DFT results

## orthorhombic intermetallic Y2Ni2In(010) slab in Cmmm, Y termination above Ni and, on the other side, In termination above Y
r²SCAN results
averaged surface energy E_surf: 1.25 J/m2
mean direction-averaged surface stress (tensile positive): 0.5 N/m

## bulk Janus 3R-MoSSe, F(Se), in the growth that favours it most
r2SCAN+rVV10 with HSE06 band edges results
formation energy at the VBM for charge state +1: 0.69 eV
formation energy at the VBM for charge state 0: 1.34 eV
formation energy at the VBM for charge state -1: 2.51 eV
formation energy at the VBM for charge state -2: 4.20 eV
formation energy at the VBM for charge state -3: 6.04 eV

## cubic iridium arsenide (IrAs3) in Im-3, Si(As), in the growth that favours it most
r2SCAN with HSE06 band edges results
defect formation energy at mid-gap: -0.45 eV

## rhombohedral BiSb3Te6 in R-3m, Sb(Bi), in the growth that favours it most
r2SCAN+rVV10 with HSE06 band edges results
formation energy at the VBM for charge state 0: -0.06 eV

## orthorhombic potassium manganese sulfide (K2MnS2) in Ibam, (010) surface, K termination above S
r2SCAN+rVV10 results
calculated surface band gap: 2.55 eV

## B4C in Cm, Cl on C's site, site 2a at 0.57 0 0.92
r2SCAN with HSE06 band edges results
remark: further charges may be stable
zero-phonon line (ZPL) for hole capture at q = 0: 2.21 eV
Franck–Condon shift for hole capture at charge 0: 0.27 eV
average phonon energy for hole capture in charge state 0: 76 meV
classical hole capture barrier (q = 0): 3.56 eV
free-to-bound emission peak (radiative hole capture, initial q = 0): 1.94 eV
emission FWHM at 300 K for hole capture in charge state 0: 0.35 eV

## cubic barium thulium niobium oxide (Ba2TmNbO6) in Fm-3m, V(Tm)
HSE06 results
remark: 4f levels left out
transition level ε(2+/3+) measured from the VBM: 1.27 eV
transition level ε(2+/3+) measured down from the CBM: 3.23 eV

## spinel Ga2O4Zn in Fd-3m, F(O), in the growth that favours it most
r2SCAN with HSE06 band edges results
formation energy at the VBM for charge state +1: -3.10 eV
formation energy at the VBM for charge state 0: 1.27 eV